Simulation summary

r2SCAN gives Y2Pd2Sn (Cmmm) an elastic tensor component C44 of 29.3 GPa, an elastic tensor component C55 of 40.3 GPa and an elastic tensor component C66 of 42.0 GPa.